compound, symmetry, case, theory, remark, result
SnPbSi2O8, #44, -, WC, -, hole effective mass (harmonic mean over directions) 1.510 m₀
ordered Sn0.5Si0.5O2, #216, at 1.5 GPa, RPBE, doubtful, hole effective mass (harmonic mean over directions) 2.574 m₀
ordered PbS0.2Se0.4Te0.4, #160, +2.4% (0001) biaxial strain, DFT (PBEsol), doubtful: the gap is so narrow that the bands may be inverted, hole effective mass (harmonic mean over directions) 0.114 m₀
hexagonal La2O2S, P-3m1, -, rSCAN, -, hole effective mass (harmonic mean over directions) 1.452 m₀
cubic tungstia, -, "ε_[001] = -3%, uniaxial", vdW-DF-cx, doubtful, hole effective mass (harmonic mean over directions) 1.652 m₀
MgLu2O4, #139, -, DFT (PBEsol), doubtful, hole effective mass (harmonic mean over directions) 1.310 m₀
Ba2PbSn3O9, P4/mmm, at 2.5 GPa, DFT (PBE), doubtful, hole effective mass (harmonic mean over directions) 1.489 m₀
ordered Hf0.5Ti0.5O2, #11, at 6 GPa, GLLB-SC, -, hole effective mass (harmonic mean over directions) 1.455 m₀
Li2TaNbO6, R3, -, DFT (PBE), -, hole effective mass (harmonic mean over directions) 1.814 m₀
GeSi2N4, #6, "ε_[100] = +1.5%, uniaxial", DFT (PBEsol), -, "hole effective mass (harmonic mean over directions) 1.176 m₀; strain energy E_s 1.996 meV/atom; σ (uniaxial, tension positive) 3.996 GPa"
ZrO2 (zirconium(IV) oxide), #62, -, DFT (PBEsol), doubtful, hole effective mass (harmonic mean over directions) 4.243 m₀
Y2HfTiO7, Cm, -2% biaxial strain in the (010) plane, DFT (PBEsol), -, hole effective mass (harmonic mean over directions) 1.429 m₀
Ge2AlTaO6, #123, -, rSCAN, doubtful, hole effective mass (harmonic mean over directions) 1.624 m₀
PbMgBr2I2, #25, -, PBE+D3(BJ), doubtful, hole effective mass (harmonic mean over directions) 1.457 m₀
Cd7S5Se2, R3m, -, DFT (r2SCAN), -, hole effective mass (harmonic mean over directions) 0.405 m₀
SnGeSi6O16, C2, -, DFT (PBEsol), -, hole effective mass (harmonic mean over directions) 3.213 m₀
α-anhydrous magnesium sulfate, -, -, DFT (PBEsol), doubtful, hole effective mass (harmonic mean over directions) 2.101 m₀
Si2N2O, Cmc21, -, BLYP+D3, -, hole effective mass (harmonic mean over directions) 2.117 m₀
ilmenite potassium metaantimonate, -, -, DFT (LDA), doubtful, hole effective mass (harmonic mean over directions) 3.930 m₀
SnGeSb4Te8, P1, -, GLLB-SC, -, hole effective mass (harmonic mean over directions) 0.141 m₀
Mo2S3Se, P3m1, +3.6% shear strain between [11-20] and [0001], GFN1-xTB (tight binding), doubtful: it relaxed to a cell whose proportions differ from the given one's by over 8%, hole effective mass (harmonic mean over directions) 1.205 m₀; strain energy E_s 0.464 meV/atom; shear stress 0.214 GPa
Si3N4 (trisilicon tetranitride), #159, keeping the Ge3N4 lattice, DFT (r2SCAN), doubtful, hole effective mass (harmonic mean over directions) 1.458 m₀
Pb3TeO6, #63, keeping the Pb3SeO6 lattice, rev-vdW-DF2, -, hole effective mass (harmonic mean over directions) 1.147 m₀
HfPtSe4, #10, -, r2SCAN+rVV10, doubtful: the gap is so narrow that the bands may be inverted, hole effective mass (harmonic mean over directions) 0.317 m₀
rock-salt strontium monosulfide, #225, "ε_[001] = +1%, uniaxial", DFT (PBEsol), -, "hole effective mass (harmonic mean over directions) 0.502 m₀; strain energy E_s 0.908 meV/atom; σ (uniaxial, tension positive) 1.087 GPa"
BaMgTe2O7, #40, "ε_[100] = -3%, uniaxial", DFT (r2SCAN), doubtful, hole effective mass (harmonic mean over directions) 1.517 m₀
ordered Sn0.75Si0.25C, #215, -1.6% (001) biaxial strain, LAK, -, hole effective mass (harmonic mean over directions) 0.495 m₀; strain energy E_s 6.770 meV/atom; mean in-plane normal stress in the tension-positive convention -4.651 GPa
RbAlO2 (rubidium aluminate), #227, -, DFT (PBE), doubtful, hole effective mass (harmonic mean over directions) 1.750 m₀
SrAl2TiO6, #155, at 5 GPa, PBE+U, -, hole effective mass (harmonic mean over directions) 1.393 m₀
RbAu3Se2, P-3m1, "+3.6% biaxial strain in the (0001) plane, other dimensions held", revPBE, -, hole effective mass (harmonic mean over directions) 0.753 m₀; strain energy E_s 5.934 meV/atom; mean in-plane normal stress in the tension-positive convention 0.705 GPa
MgZn5Se3Te3, P3m1, +3.38% shear strain between [11-20] and [0001], LAK, doubtful: the differences between the cells may be largely numerical noise or rounding, hole effective mass (harmonic mean over directions) 0.323 m₀
α-Sr3P2O8, -, +1.6% (0001) biaxial strain, mBJ, -, hole effective mass (harmonic mean over directions) 2.557 m₀